DFT results

When TlLiKP (R3m) is calculated with RPA@r2SCAN (remark: doubtful: it includes the strain energy of another functional's geometry), the formation energy per atom is -0.41 eV per atom.
We ran PBEsol on Ga3In2P2Sb3 (R3m) and found that its formation energy per atom is -0.11 eV per atom.
When PbSrGe2O6 (Fm-3m) is calculated with MACE-MPA-0 (machine-learned potential), the formation energy per atom is -1.89 eV per atom.
When GaNi2Ca (P6_3/mmc) is calculated with r2SCAN, the formation energy per atom is -0.38 eV per atom.
When Ni2Pt2CoCu3 (Pmmm) is calculated with PET-OMat-S (machine-learned potential), the formation energy per atom is -0.04 eV per atom.
When Co2YbO4 (P2/m) is calculated with r2SCAN, the formation energy per atom is -1.91 eV per atom.
When sodium pyrosilicate (P2/c) is calculated with r2SCAN, the formation energy per atom is -2.39 eV per atom. In experiments on Na6Si2O7 (phase not stated), the formation enthalpy is -3632 kJ/mol (298 K).
When Ta2TiSiC4 (R3m) is calculated with PBEsol, the formation energy per atom is -0.40 eV per atom.